Ag2IrCuAl2 (F222, No. 22) | PET-OMAD-S (machine-learned potential) | formation energy -0.1 eV per atom
BaSrScAsO6 (F-43m, No. 216) | hybrid DFT (HSE06) | formation energy -2.7 eV per atom
Zr2PdGa (P4/mmm, No. 123) | rev-vdW-DF2 | formation energy -0.6 eV per atom
CaAg3Zn2 (Cmmm, No. 65) | DFT (LDA) | formation energy -0.2 eV per atom
Mg4ZnS5 (R3m) | AM05 | formation energy -1.2 eV per atom
Sr2Ag (I4/mcm, No. 140) | rev-vdW-DF2 (remark: doubtful: it includes the strain energy of another functional's geometry) | formation energy -0.2 eV per atom
TaCrSiC3 (P3m1, No. 156) | DFT (LDA) (remark: doubtful: it includes the strain energy of another functional's geometry) | formation energy 0.2 eV per atom
Zr2Si3 (Fdd2, No. 43) | DFT (PBEsol) | formation energy -0.7 eV per atom
SrGeNb2O8 (C2/m, No. 12) | mBEEF | formation energy -2.8 eV per atom
HfIrCuIn (F-43m) | DFT (LDA) | formation energy -0.4 eV per atom
BaCa2O3 (Immm, No. 71) | DFT (r2SCAN) | formation energy -3.0 eV per atom
FrCsRb2Pt2H4 (Amm2, No. 38) | DFT (PBEsol) | formation energy -0.3 eV per atom